First-principles data

formula & space group & case & method & remark & result & experimental value \\
\hline
rhombohedral Tl$_{2}$GeCl$_{3}$I$_{3}$ & R3m, no. 160 & - & HSE06@PBE & - & computed E$_{g}$ 0.92 eV & - \\
monoclinic In$_{3}$GaPAs$_{3}$ & Pm, no. 6 & - & DFT (r2SCAN) & doubtful: it includes the strain energy of another functional's geometry & formation enthalpy -0.39 eV/atom & - \\
cubic Ta$_{2}$Si & Fm-3m, no. 225 & B on the Si site, 1 in 8 & SevenNet-l3i5 (machine-learned potential) & - & energy of substitution -0.21 eV & - \\
orthorhombic PtSi (0 0 1) surface & - & 11.8 Å film & optB88-vdW & - & E$_{vac}$ − E$_{F}$ 4.87 eV & PtSi (Pnma): work function = 5.4 eV (300 K) \\
cubic TaWMo$_{2}$ & Fm-3m, no. 225 & - & DFT-PBEsol & - & formation enthalpy -0.14 eV/atom & - \\
HfTiSi2 & R-3m & (11-20) surface, 3.8 Å film & DFT-PBEsol & - & mean NN distance 2.506 Å; height difference between the highest and lowest nuclei in the film 2.553 Å; shortest nearest-neighbor distance 2.475 Å & - \\
orthorhombic TiVSi$_{4}$ (1 1 0) surface & F222, no. 22 & 6.1 Å film & DFT-PBE & - & surface formation energy 2.35 J/m2 & - \\
rhombohedral SnCSi$_{6}$ (11-20) surface & R3m, no. 160 & 11.3 Å film & PET-OMat-S (machine-learned potential) & - & surface formation energy 0.93 J/m2 & - \\
monoclinic ordered W$_{0.5}$Mo$_{0.5}$O$_{2}$ & Cm, no. 8 & two-dimensional (2D) nanosheet, 2 layers & HSE06@PBE & - & computed E$_{g}$ 1.76 eV & - \\
NbS2 & P42/mnm & (101) surface, 8.7 Å film & AM05 & - & E$_{vac}$ − E$_{F}$ 5.25 eV & - \\
tetragonal Pb$_{3}$SnSeTe$_{3}$ & P4/mmm, no. 123 & - & DFT-PBE & - & lattice parameter along the a axis 4.561 Å; c lattice constant 12.83 Å & - \\
cubic Cu$_{4}$SO & P-43m, no. 215 & - & DFT (r2SCAN) & - & maximum zone-centre phonon frequency ω$_{max}$ of the modelled cell 597.2 cm^-1; ν (Hill average) 0.487; polycrystalline longitudinal elastic wave velocity v$_{l}$ 4.330 km s⁻¹; shear sound speed (polycrystalline) 0.689 km s⁻¹; elastic-constant Debye temperature T$_{D}$ 93.41 K & - \\